DFT results

When electrons in Ag₂O₃ in No. 43 is calculated with r²SCAN with spin–orbit coupling (remark: The undoped crystal's own electrons and holes change the coefficient by 10 μV/K or more up to 10¹⁸ per cm³ at 600 K and up to 10¹⁹ at 900 K, and the second set's often at heavier doping and lower temperature too. Those values hang on the gap, and on giving electrons and holes the same relaxation time. r2SCAN usually makes a gap too narrow. HSE06 gives these bands a gap of 1.71 eV), the Seebeck coefficient at 900 K (doping 1e+18 per cm³) is -362 μV/K, the Seebeck coefficient at 900 K (doping 1e+19 per cm³) is -393 μV/K, the Seebeck coefficient at 900 K (doping 1e+20 per cm³) is -329 μV/K and the Seebeck coefficient at 900 K (doping 1e+21 per cm³) is -149 μV/K.
We ran r²SCAN with spin–orbit coupling on holes in Zn₃BeSe₄ in No. 215 and found that its Seebeck coefficient at 900 K (doping 1e+18 per cm³) is 692 μV/K, its Seebeck coefficient at 900 K (doping 1e+19 per cm³) is 494 μV/K, its Seebeck coefficient at 900 K (doping 1e+20 per cm³) is 301 μV/K and its Seebeck coefficient at 900 K (doping 1e+21 per cm³) is 140 μV/K.
When electrons in Ba2CdB6O12 in R-3 is calculated with r²SCAN with spin–orbit coupling, the Seebeck coefficient at 900 K (doping 1e+18 per cm³) is -564 μV/K, the Seebeck coefficient at 900 K (doping 1e+19 per cm³) is -366 μV/K and the Seebeck coefficient at 900 K (doping 1e+20 per cm³) is -180 μV/K.
When electrons in Ag₅BiSe₄ in No. 71 is calculated with HSE06 with spin–orbit coupling, the Seebeck coefficient at 900 K (doping 1e+18 per cm³) is 8 μV/K, the Seebeck coefficient at 900 K (doping 1e+19 per cm³) is -107 μV/K, the Seebeck coefficient at 900 K (doping 1e+20 per cm³) is -203 μV/K and the Seebeck coefficient at 900 K (doping 1e+21 per cm³) is -86 μV/K.
When electrons in Ba5Ta4O15 in P-3m1 is calculated with HSE06 with spin–orbit coupling, the Seebeck coefficient at 900 K (doping 1e+18 per cm³) is -705 μV/K, the Seebeck coefficient at 900 K (doping 1e+19 per cm³) is -507 μV/K, the Seebeck coefficient at 900 K (doping 1e+20 per cm³) is -314 μV/K and the Seebeck coefficient at 900 K (doping 1e+21 per cm³) is -150 μV/K.
When holes in Ba₄In₆O₁₃ in No. 45 is calculated with HSE06 with spin–orbit coupling, the Seebeck coefficient at 900 K (doping 1e+18 per cm³) is 591 μV/K, the Seebeck coefficient at 900 K (doping 1e+19 per cm³) is 393 μV/K, the Seebeck coefficient at 900 K (doping 1e+20 per cm³) is 196 μV/K and the Seebeck coefficient at 900 K (doping 1e+21 per cm³) is 35 μV/K.
When electrons in MgGeO3 in P21/m is calculated with HSE06 with spin–orbit coupling, the Seebeck coefficient at 900 K (doping 1e+18 per cm³) is -518 μV/K, the Seebeck coefficient at 900 K (doping 1e+19 per cm³) is -322 μV/K and the Seebeck coefficient at 900 K (doping 1e+20 per cm³) is -143 μV/K.
When electrons in CaAgInF₆ in No. 102 is calculated with r²SCAN with spin–orbit coupling, the Seebeck coefficient at 900 K (doping 1e+18 per cm³) is -562 μV/K, the Seebeck coefficient at 900 K (doping 1e+19 per cm³) is -366 μV/K and the Seebeck coefficient at 900 K (doping 1e+20 per cm³) is -180 μV/K.
We ran r²SCAN with spin–orbit coupling on holes in CuScW2O8 in P-1 (remark: The undoped crystal's own electrons and holes change the coefficient by 10 μV/K or more up to 10¹⁹ per cm³ at 900 K, and the second set's often at heavier doping and lower temperature too. Those values, of which some even have their sign reversed, hang on the gap, and on giving electrons and holes the same relaxation time. r2SCAN usually makes a gap too narrow. HSE06 gives these bands a gap of 2.08 eV) and found that its Seebeck coefficient at 900 K (doping 1e+18 per cm³) is -37 μV/K, its Seebeck coefficient at 900 K (doping 1e+19 per cm³) is 532 μV/K, its Seebeck coefficient at 900 K (doping 1e+20 per cm³) is 385 μV/K and its Seebeck coefficient at 900 K (doping 1e+21 per cm³) is 190 μV/K.
We ran r²SCAN with spin–orbit coupling on holes in Nb₂Co₂GaSb in No. 122 (remark: The undoped crystal's own electrons and holes change the coefficient by 10 μV/K or more up to 10¹⁹ per cm³ at 900 K, and the second set's often at heavier doping and lower temperature too. Those values hang on the gap, and on giving electrons and holes the same relaxation time. HSE06 gives these bands a gap of 1.22 eV) and found that its Seebeck coefficient at 900 K (doping 1e+18 per cm³) is 292 μV/K, its Seebeck coefficient at 900 K (doping 1e+19 per cm³) is 570 μV/K, its Seebeck coefficient at 900 K (doping 1e+20 per cm³) is 390 μV/K and its Seebeck coefficient at 900 K (doping 1e+21 per cm³) is 218 μV/K.
When holes in Cu₂HgSiTe₃S in No. 8 is calculated with HSE06 with spin–orbit coupling, the Seebeck coefficient at 900 K (doping 1e+18 per cm³) is 385 μV/K, the Seebeck coefficient at 900 K (doping 1e+19 per cm³) is 394 μV/K, the Seebeck coefficient at 900 K (doping 1e+20 per cm³) is 227 μV/K and the Seebeck coefficient at 900 K (doping 1e+21 per cm³) is 114 μV/K.
When electrons in In4P6N12S in Cm is calculated with r²SCAN with spin–orbit coupling (remark: The undoped crystal's own electrons and holes change the coefficient by 10 μV/K or more up to 10¹⁹ per cm³ at 900 K, and the second set's often at heavier doping and lower temperature too. Those values hang on the gap, and on giving electrons and holes the same relaxation time. r2SCAN usually makes a gap too narrow. HSE06 gives these bands a gap of 1.52 eV), the Seebeck coefficient at 900 K (doping 1e+18 per cm³) is -333 μV/K, the Seebeck coefficient at 900 K (doping 1e+19 per cm³) is -514 μV/K, the Seebeck coefficient at 900 K (doping 1e+20 per cm³) is -331 μV/K and the Seebeck coefficient at 900 K (doping 1e+21 per cm³) is -148 μV/K.